Simulation summary

## Si_Cu substitution at the metastable configuration of the coincidence-site-lattice interface between Al-terminated θ-CuAl2(001) and N-terminated WC-type TaN(0001), most compressed Cu site substituted (one solute per 1.08 nm²), 3:15 commensurate cells, misorientation 15°, TaN strains 0.1% and -3.7%
DFT (r2SCAN) results
remark: not checked against measurements; an idealized interface, with no sites tried inside the TaN; the clean interface may be only metastable; a lower structure may exist
E_seg vs. substitutional solute in bulk CuAl2 (E_seg < 0: segregation favored): -0.09 eV

## Ge substituting for Cu at the (112)[1-10] symmetric tilt grain boundary in θ-CuAl2, one solute atom per 0.83 nm²
DFT (r2SCAN) results
remark: not checked against measurements
energy change on moving the solute from a substitutional site in bulk CuAl2 to the most stable segregation site: -0.05 eV

## W substituting for Al at the coincidence interface of Al-terminated θ-CuAl2(001) with Ti(0001), Γ = 1/1.08 atoms/nm², 3:15 interface supercell, twisted by 15°, Ti lattice strained 0.1% and -3.6%
DFT-PBEsol results
remark: not checked against measurements; an idealized interface, with no sites tried inside the Ti; the partner has distorted; the interface was relaxed in a higher electronic state
energy change on moving the solute from a substitutional site in bulk CuAl2 to the most stable segregation site: -0.87 eV